Hf2Co2Zn in Immm / DFT (r2SCAN) / lattice parameter a 4.012 angstrom / b-axis lattice constant 5.166 angstrom / calculated density 11.84 g cm⁻³ / mean NN distance 2.442 angstrom
MgScAl6 in P4/mmm, biaxially strained by +1% in the (001) plane / DFT (r2SCAN) / lattice parameter a 5.852 angstrom / calculated density 2.751 g cm⁻³ / mean NN distance 2.900 angstrom / out-of-plane strain ε⊥ for the (001) orientation -0.493 %
VAu4 in C2/m, biaxially strained by -0.8% in the (001) plane / DFT-PBEsol / lattice parameter a 8.996 angstrom / b-axis lattice constant 3.943 angstrom / lattice parameter c 6.412 angstrom / calculated density 17.12 g cm⁻³ / mean NN distance 2.787 angstrom / shortest V–X distance (X in the first shell) 2.798 angstrom
CrAu2Ni in I-4m2, -2.4% uniaxial strain along [110] / DFT-PBEsol / lattice parameter a 3.782 angstrom / lattice parameter c 7.999 angstrom / calculated density 14.66 g cm⁻³ / mean NN distance 2.639 angstrom / shortest Au–X distance (X in the first shell) 2.639 angstrom / distance from Au to its farthest first-shell neighbor 2.752 angstrom
Mg2Pt4B in Cmmm / DFT (r2SCAN) / lattice parameter a 4.171 angstrom / b-axis lattice constant 11.90 angstrom / lattice parameter c 4.210 angstrom / calculated density 13.35 g cm⁻³ / mean NN distance 2.298 angstrom / shortest Pt–X distance (X in the first shell) 2.086 angstrom
FePd4Ni4 in I4/mmm, biaxially strained by +1.5% in the (110) plane / DFT (r2SCAN) / lattice parameter a 7.966 angstrom / lattice parameter c 3.687 angstrom / calculated density 10.17 g cm⁻³ / mean NN distance 2.556 angstrom / shortest Ni–X distance (X in the first shell) 2.477 angstrom / distance from Ni to its farthest first-shell neighbor 2.744 angstrom
CO2 in Pbcn / HSE06+D3 (remark: doubtful: two programs disagree under rVV10) / lattice parameter a 4.879 angstrom / b-axis lattice constant 6.440 angstrom
Ti2TaCu6 in P6/mmm, P = 1.5 GPa / DFT (r2SCAN) / lattice parameter a 7.302 angstrom / lattice parameter c 2.553 angstrom / calculated density 9.269 g cm⁻³ / mean NN distance 2.459 angstrom / shortest Cu–X distance (X in the first shell) 2.412 angstrom / distance from Cu to its farthest first-shell neighbor 2.758 angstrom
Ta2Nb5 in I4/mmm / DFT (r2SCAN) / lattice parameter a 3.301 angstrom / lattice parameter c 23.13 angstrom / calculated density 10.89 g cm⁻³ / mean NN distance 2.855 angstrom / shortest Nb–X distance (X in the first shell) 2.852 angstrom / distance from Nb to its farthest first-shell neighbor 2.861 angstrom
Fe11Si in Cmmm, FM spin arrangement / DFT-PBEsol / lattice parameter a 3.929 angstrom / b-axis lattice constant 11.81 angstrom / lattice parameter c 5.575 angstrom / calculated density 8.248 g cm⁻³ / mean NN distance 2.400 angstrom
Pb3Te4 in R-3m / rev-vdW-DF2 / lattice parameter a 4.478 angstrom / lattice parameter c 41.49 angstrom / calculated density 7.825 g cm⁻³ / mean NN distance 3.159 angstrom
octafluoronaphthalene (C10F8), under uniaxial strain of +0.8% in the [010] direction / rVV10 / lattice parameter a 9.106 angstrom / b-axis lattice constant 6.099 angstrom / lattice parameter c 8.674 angstrom / calculated density 2.093 g cm⁻³ / mean NN distance 1.358 angstrom / shortest C–X distance (X in the first shell) 1.344 angstrom